Computed values

vdW-DF2 run on C3Ge4PbTa6 (R3m, No. 160) finished: theoretical band gap = 0.00 eV
r2SCAN run on Cu2ZnSiS2Se2 (Fmm2), at 4 GPa finished: theoretical band gap = 1.44 eV
HSE06+D3 run on C4H7BrClNS2 (Cc, No. 9) finished: theoretical band gap = 3.57 eV
BEEF-vdW run on HgIn4Pd (R-3m, No. 166) finished: theoretical band gap = 0.00 eV
HSE06 run on Ba2Si3O8 (P21), -0.75% biaxial strain in the (001) plane finished: theoretical band gap = 6.31 eV
HSE06 run on Au5GePb (P4/mmm, No. 123) finished: theoretical band gap = 0.00 eV
LDA run on O5Sc2Sr2 (P4/mmm, No. 123) finished: theoretical band gap = 1.96 eV
HSE06 run on CoMnNi2Pd2 (P2/m, No. 10), uniaxially strained by -0.75% along [010] finished: theoretical band gap = 0.00 eV
r2SCAN+D3(BJ) run on As2F12Zn (P-1, No. 2) finished: theoretical band gap = 5.17 eV
PBEsol run on OPt2Zr2 (P4/mmm, No. 123) finished: theoretical band gap = 0.00 eV
LDA run on Hg3Se2Te (P31m, No. 157) finished: theoretical band gap = 0.00 eV
optB88-vdW run on HgO6Zn5 (C2/m, No. 12) finished: theoretical band gap = 0.00 eV
HSE06 run on NbPd2 (Immm), +3% uniaxial strain along [100] finished: theoretical band gap = 0.00 eV
HSE06 run on AlMg2Pd (P4/mmm, No. 123) finished: theoretical band gap = 0.00 eV
rev-vdW-DF2 run on Ta2Te8VW (P3m1, No. 156), (0001) biaxial strain, ε_∥ = +1.6%, ε_⊥ = 0 finished: theoretical band gap = 0.00 eV
HSE06+D3(BJ) run on C4H6As10 (P21/c, No. 14) finished: theoretical band gap = 0.70 eV
HSE06 run on ordered Cs0.5K0.25Rb0.25Mg0.5Cd0.5Sb (Fmm2, No. 42) finished: theoretical band gap = 0.82 eV
LDA run on CrNi3 (Pmmm) finished: theoretical band gap = 0.00 eV
r2SCAN+D4+SOC run on ordered HgSe0.125Te0.875 (Pmm2, No. 25) finished: theoretical band gap = 0.00 eV
evGW0@r2SCAN run on ZnIn3AsTe4 (P1), P1 order with 39% unlike pairs finished: theoretical band gap = 1.41 eV
HSE06 run on BaCl6Ni (R-3m, No. 166) finished: theoretical band gap = 1.04 eV
PBEsol+DMFT run on AlCoNiTa (F-43m, No. 216) finished: theoretical band gap = 0.00 eV
CAM-B3LYP run on PbCdSe2 (P3m1), at 4 GPa finished: theoretical band gap = 3.54 eV
HSE06 run on SrBr2 (R-3m) finished: theoretical band gap = 5.47 eV
r2SCAN run on Nb2Si3Ti2 (R-3m, No. 166) finished: theoretical band gap = 0.00 eV
LDA run on C4H3BrN2 (P21/c, No. 14), under 1 GPa pressure finished: theoretical band gap = 2.81 eV
rev-vdW-DF2 run on LuHBrI (P-3m1), P-3m1 order with 25% unlike pairs finished: theoretical band gap = 2.96 eV
HISS+SOC run on AlMoPt (Cmmm, No. 65) (remark: doubtful: it relaxed to a cell whose proportions differ from the given one's by over 8%) finished: theoretical band gap = 0.00 eV
CAM-B3LYP run on BrH2I3Y2 (P-3m1, No. 164), ordering with P-3m1 symmetry, 5% of pairs unlike finished: theoretical band gap = 6.81 eV
WC run on ordered Hg0.75Zn0.25Se0.75Te0.25 (Pmm2, No. 25) finished: theoretical band gap = 0.00 eV
AM05 run on V6WFe (Amm2), -0.5% biaxial strain in the (001) plane finished: theoretical band gap = 0.00 eV
PBE0 run on Ga2In3N5 (C2/m) finished: theoretical band gap = 2.26 eV